TaTiZnSi (Fmmm)
functional: r²SCAN
D(E) averaged from about 0.4 eV below to about 0.4 eV above E_F: 0.493 states/eV per atom